At the HSE06 level, orthorhombic C2 Nb1 V1 in Pmm2, no. 25 shows a density of states within about 0.2 eV of the Fermi energy of 0.553 states/eV per atom and a mean carrier speed at the Fermi energy of 3.482 10⁵ m/s. At the HSE12 level, NbRh3 in Pm-3m (-3% biaxial strain in the (110) plane) shows a density of states within about 0.2 eV of the Fermi energy of 0.308 states/eV per atom, a mean carrier speed at the Fermi energy of 7.726 10⁵ m/s, an E<sub>strain</sub> of 52.96 meV atom⁻¹ and a mean biaxial stress (tension positive) of -20.54 GPa. At the r2SCAN+D3(BJ) level, Hf3Ti2In in Cmmm (at 1.5 GPa) shows a density of states within about 0.2 eV of the Fermi energy of 1.102 states/eV per atom. According to r2SCAN+rVV10, Nb2VMn3 in P4/mmm has a density of states within about 0.2 eV of the Fermi energy of 0.295 states/eV per atom. At the HSE06 level, RhCu2In in I-4m2 shows a density of states within about 0.2 eV of the Fermi energy of 0.253 states/eV per atom and a mean carrier speed at the Fermi energy of 10.02 10⁵ m/s. At the HSE06 level, cubic Mg1 O1 Y3 in Pm-3m, no. 221 (fixed MgLa<sub>3</sub>O cell) shows a density of states within about 0.2 eV of the Fermi energy of 0.486 states/eV per atom. According to rMS-RPBEl, tetragonal Ca2 O4 V1 in I4/mmm, no. 139 has a density of states within about 0.2 eV of the Fermi energy of 0.293 states/eV per atom, a spin polarisation near the Fermi level of 95.10 % and a largest single-site spin moment (m<sub>max</sub>) of 0.981 μ_B. At the LDA level, In2Al2NSb3 in Pmm2 shows a density of states within about 0.2 eV of the Fermi energy of 0.150 states/eV per atom. At the AM05 level, tetragonal Ga1 Ge1 V4 in P4/mmm, no. 123 (under biaxial strain of +2% in the (001) plane, other dimensions fixed) shows a density of states within about 0.2 eV of the Fermi energy of 0.814 states/eV per atom, an E<sub>strain</sub> of 13.49 meV atom⁻¹ and a mean biaxial stress (tension positive) of 7.834 GPa. At the WC level, tetragonal Hf1 Pd1 Si2 Zn1 in I-4m2, no. 119 shows a density of states within about 0.2 eV of the Fermi energy of 0.280 states/eV per atom. According to HSE06, tetragonal Au1 Ni1 Sn1 in I4/mmm, no. 139 (uniaxial strain ∥ [100]: -0.75%) has a density of states within about 0.2 eV of the Fermi energy of 0.444 states/eV per atom, an E<sub>strain</sub> of 0.246 meV atom⁻¹ and a uniaxial stress (tension positive) of -0.593 GPa. According to HSE06, hexagonal Ga1 Pt1 Zr1 in P6<sub>3</sub>/mmc, no. 194 has a density of states within about 0.2 eV of the Fermi energy of 0.450 states/eV per atom, an arithmetic mean of the Voigt and Reuss shear moduli of 63.81 GPa, a modulus of elasticity (Hill average) of 168.8 GPa, a C11 of 314.2 GPa, a C12 of 129.8 GPa and a C13 of 115.2 GPa. According to r2SCAN, MgZr2Au3 in P4/mmm has a density of states within about 0.2 eV of the Fermi energy of 0.685 states/eV per atom, an isotropically averaged Drude plasma energy of 6.102 eV, a basal-plane Drude plasma energy ħω_p of 6.784 eV, a directionally averaged resistivity–mean free path product of 8.587 10⁻¹⁶ Ω m², an in-plane ρλ product of 6.791 10⁻¹⁶ Ω m² and a ρ<sub>0λ</sub> along c of 18.23 10⁻¹⁶ Ω m². According to r2SCAN, rhombohedral Rh1 W4 in R-3m, no. 166 has a density of states within about 0.2 eV of the Fermi energy of 1.107 states/eV per atom, an isotropically averaged Drude plasma energy of 5.253 eV, a basal-plane Drude plasma energy ħω_p of 5.033 eV, an unscreened plasma frequency along c of 5.668 eV, a directionally averaged resistivity–mean free path product of 7.670 10⁻¹⁶ Ω m² and an in-plane ρλ product of 8.076 10⁻¹⁶ Ω m². At the HSE06 level, orthorhombic C3 Ge1 Si4 in Pmm2, no. 25 (+2% (001) biaxial strain) shows a density of states within about 0.2 eV of the Fermi energy of 0.076 states/eV per atom and a mean biaxial stress (tension positive) of 6.207 GPa. At the PBEsol level, orthorhombic La1 Pd1 Rh1 Y1 in Amm2, no. 38 (fixed LaYRhNi cell) shows a density of states within about 0.2 eV of the Fermi energy of 0.590 states/eV per atom, a mean carrier speed at the Fermi energy of 4.690 10⁵ m/s, an isotropically averaged Drude plasma energy of 4.344 eV and a directionally averaged resistivity–mean free path product of 13.57 10⁻¹⁶ Ω m². At the LDA level, cubic Hf1 Ni1 Pt1 Zn1 in F-43m, no. 216 shows a density of states within about 0.2 eV of the Fermi energy of 0.558 states/eV per atom and a mean carrier speed at the Fermi energy of 5.083 10⁵ m/s. At the mBEEF level, orthorhombic Al2 Cu1 Ga1 La1 in Imm2, no. 44 shows a density of states within about 0.2 eV of the Fermi energy of 0.270 states/eV per atom. According to LDA, TaV2C2 in Immm has a density of states within about 0.2 eV of the Fermi energy of 0.482 states/eV per atom. At the LDA level, monoclinic Cu2 Hg1 Pb1 S1 Se3 in Cm, no. 8 shows a density of states within about 0.2 eV of the Fermi energy of 0.287 states/eV per atom. At the r2SCAN+rVV10 level, rhombohedral C1 Mo1 N1 Ti1 in R3m, no. 160 (at p = 7.5 GPa) shows a density of states within about 0.2 eV of the Fermi energy of 0.357 states/eV per atom and a mean carrier speed at the Fermi energy of 5.666 10⁵ m/s. According to r2SCAN+SOC, orthorhombic B4 Sc1 V1 in Immm, no. 71 (fixed ScTaB<sub>4</sub> cell) has a density of states within about 0.2 eV of the Fermi energy of 0.214 states/eV per atom. According to MS-PBEl, Cu2SnSb in R-3m has a density of states within about 0.2 eV of the Fermi energy of 0.438 states/eV per atom and a mean carrier speed at the Fermi energy of 10.81 10⁵ m/s. According to LDA, 2H-TaS<sub>2</sub> in P6<sub>3</sub>/mmc, no. 194 (uniaxial ε_[1-100] = +3%, ε<sub>⊥</sub> = 0) has a density of states within about 0.2 eV of the Fermi energy of 0.834 states/eV per atom.